DFT results

According to r2SCAN+rVV10, ZnRhF6 (space group R-3) (+0.8% biaxial strain in the (0001) plane) has a largest atomic spin magnetic moment of 0.640 Bohr magnetons. According to vdW-DF, ZrNb2ReS8 (space group P3m1) (-0.8% biaxial strain in the (0001) plane) (remark: doubtful: a missing or small moment may come from starting with too little spin, or none) has a largest atomic spin magnetic moment of 0.080 Bohr magnetons. At the PBEsol level, Cs2KMoBrF5 (space group I4mm) (+3% biaxial strain in the (001) plane, other dimensions held) shows a largest atomic spin magnetic moment of 1.877 Bohr magnetons, a strain energy E<sub>s</sub> of 6.633 meV atom⁻¹ and an avg. in-plane stress (+ = tension) of 1.367 GPa. At the CAM-B3LYP level, MnBeZn2O4 (space group I-42m) (-0.8% uniaxial strain along [110]) shows a largest atomic spin magnetic moment of 4.251 Bohr magnetons, a strain energy E<sub>s</sub> of 0.359 meV atom⁻¹ and an applied uniaxial stress (σ > 0 for tension) of -1.348 GPa. At the HSE06 level, MnIn2S2Se2 (space group P1) (on the lattice of MnGa2S2Se2) shows a largest atomic spin magnetic moment of 4.402 Bohr magnetons. At the SCAN level, NiSc2SiO6 (space group R-3) shows a largest atomic spin magnetic moment of 1.677 Bohr magnetons. At the r2SCAN level, WV<sub>6</sub>O<sub>12</sub> (space group R-3) (fixed In<sub>6</sub>WO<sub>12</sub> cell) (remark: doubtful: two programs disagree under PBEsol) shows a largest atomic spin magnetic moment of 1.720 Bohr magnetons. At the N12 level, ordered CuSn<sub>0.5</sub>Si<sub>0.5</sub>O<sub>3</sub> (space group Pmm2) (+1.5% [100]/[010] shear strain) (remark: not the ground state) shows a largest atomic spin magnetic moment of 0.578 Bohr magnetons, a strain energy E<sub>s</sub> of 0.194 meV atom⁻¹ and a shear stress σ<sub>s</sub> of 0.322 GPa. According to HSE03, MnTiTe<sub>4</sub> (space group P-3m1) (+0.75% [11-20]/[0001] shear strain) has a largest atomic spin magnetic moment of 3.954 Bohr magnetons. According to MGGAC, CsRb2CeCl6 (space group R3) has a largest atomic spin magnetic moment of 1.045 Bohr magnetons. At the HISS level, VHfS<sub>2</sub>Se<sub>2</sub> (space group C2/m) shows a largest atomic spin magnetic moment of 1.703 Bohr magnetons. According to B3PW91, CrGaV2O8 (space group C2/m) has a largest atomic spin magnetic moment of 2.836 Bohr magnetons. At the LDA level, FeF4 (space group Cmmm) (remark: not the ground state) shows a largest atomic spin magnetic moment of 3.088 Bohr magnetons. At the MS2 level, Mn2STe (space group Pmn21) (at 1.5 GPa) shows a largest atomic spin magnetic moment of 4.480 Bohr magnetons. At the HSE06 level, Bi<sub>2</sub>CeLi<sub>3</sub> (space group P-3m1) (-1.5% biaxial strain parallel to (10-10)) shows a largest atomic spin magnetic moment of 0.993 Bohr magnetons, a strain energy E<sub>s</sub> of 4.156 meV atom⁻¹ and an avg. in-plane stress (+ = tension) of -1.458 GPa. According to WC, NiScLiGe (space group F-43m) (fixed LiScNiSi cell) has a largest atomic spin magnetic moment of 0.000 Bohr magnetons.